Computed values

Calculations on rhombohedral BiAg3Rb2CsSb (space group R3m) with HSE06 yield a calculated VBM–CBM gap of 1.72 eV.

Calculations on orthorhombic PtPdHf2Ge2 (space group Pmc2_1) with r2SCAN yield a calculated VBM–CBM gap of 0.00 eV.

With PBEsol, we obtain for orthorhombic Ni4In (space group Immm) (lattice fixed to that of PtNi4) a calculated VBM–CBM gap of 0.00 eV.

With rMS-RPBEl, we obtain for trigonal W3TaS5Te3 (space group P3m1) (-1.5% (0001) biaxial strain) a calculated VBM–CBM gap of 0.00 eV.

Calculations on hexagonal SnAlRu3Y (space group P-6m2) with HISS yield a calculated VBM–CBM gap of 0.00 eV.

With r²SCAN+rVV10, we obtain for trigonal BiMgKI6 (space group P312) (+1.5% (0001) biaxial strain) a calculated VBM–CBM gap of 3.05 eV.

With HSE06, we obtain for monoclinic C4H10Cl2N10Zn (space group C2/c) (pressurized to 16 GPa) a calculated VBM–CBM gap of 5.50 eV.

With BEEF-vdW, we obtain for LaCoInGaBi (space group P-1) (Pmmm order) a calculated VBM–CBM gap of 0.00 eV.

With B1WC, we obtain for stannite-type CdCu2GeTe4 (-1% [001] uniaxial strain) a calculated VBM–CBM gap of 0.67 eV.

Calculations on tetragonal TcRb3O4 (space group I-42m) (-1% [100] uniaxial strain) with HSE06 yield a calculated VBM–CBM gap of 2.25 eV.

With HSE06, we obtain for SmSc2O4Cl (space group P4/mmm) a calculated VBM–CBM gap of 0.00 eV.

With HSE06+D3(BJ), we obtain for 1T-titanium disulfide (space group P-3m1) a calculated VBM–CBM gap of 0.59 eV. As measured, it has a band gap of 0.17 eV (1T).